Crystal, Case, Theory, Remark, Result
atomic N adlayer on Co/Si-terminated CoSi(100), 1.17 nm² surface supercell, optB88-vdW//rev-vdW-DF2, "not checked against measurements; the surface itself rearranges; at best metastable in rev-vdW-DF2; may be far too high, as forms that rebuild the surface were set aside", "average formation energy per adsorbed species at 11.1 per square nanometre, relative to N2 in the gas phase -0.06 eV; average formation energy per adsorbed species at 12.8 per square nanometre, relative to N2 in the gas phase -0.04 eV"
gas-phase reaction Ga(nBu)Cl2 → GaCl2 + nBu, -, PBE0-D3(BJ), -, "Ga-C bond length to the leaving ligand in the reactant 1.943 Å; total bond order to the leaving ligand (Wiberg-Mayer analysis) 0.87; k_rel (relaxed force constant) of the bond undergoing dissociation 240 N/m; Q_Bader(L), L = leaving ligand, reactant geometry -0.27 e; vertical electronic dissociation energy (unrelaxed fragments) 340 kJ/mol"
isolated slab with 6 metal-atom layers built from bulk ferroelectric Pca21 ZrO2 in the (100) orientation, "polar c axis, coverage of 1 H2O per 26 Å² on each face", one-shot HSE06 on r2SCAN+rVV10 orbitals and geometries, not checked against measurements; sensitive to the arrangement of H, "ΔIP vs. bare film (bulk VBM reference, mean of both surfaces) -0.61 eV"
gaseous CH3Br, name: bromomethane, B2GP-PLYP-D3(BJ)//ωB97X-D3(BJ), not checked against measurements, adiabatic electron affinity for forming the anion as weakly bound fragments 0.51 eV; vertical photodetachment energy of the anion (loosely associated fragments) 3.38 eV